Computed values

At the PBE0-D3(BJ)//ωB97X-D3(BJ) level, the dipolar dissociation (DD) channel e⁻ + SiH(CF₃) → [CF₃]⁻ + [SiH]⁺ + e⁻ (gas phase) (remark: not checked against measurements) shows a thermochemical threshold energy at 0 K of 9.43 eV. According to PBE0-D3(BJ)//ωB97X-D3(BJ), the gas-phase dissociative ionization e⁻ + HNEtMe → CH3NHCHCH3 + H⁺ + 2 e⁻ (parent molecule: ethylmethylamine) has a thermochemical threshold energy at 0 K of 17.29 eV.